According to hybrid DFT (HSE06), Ti4ZrC4 (space group I4/m) has a softest optical mode frequency at q = 0 (negative if unstable) of 191.3 1/cm.
According to DFT (PBEsol), CsScSSe (space group R3m) has an E_form of -1.66 eV/atom.
At the DFT (r2SCAN) level, BaAuCuZn (space group R3m) shows a density of states within about 0.2 eV of the Fermi energy of 0.503 states/eV per atom, a mean carrier speed at the Fermi energy of 5.966 10⁵ m/s, a Drude plasma energy ħω_p averaged over directions of 5.142 eV, a basal-plane Drude plasma energy ħω_p of 5.885 eV, an ωp ∥ c of 3.169 eV and an orientation-averaged ρλ product of 14.08 10⁻¹⁶ Ω m².
At the DFT (PBEsol) level, Sc2Ru2Al (space group Immm) shows a volumetric mass density of 6.159 g/cc, a mean NN distance of 2.590 Å, a length of lattice vector a of 4.038 Å, a unit-cell parameter b of 5.537 Å, a cell length c of 7.695 Å and an avg. NN distance at the Ru site (10 neighbors) of 2.747 Å.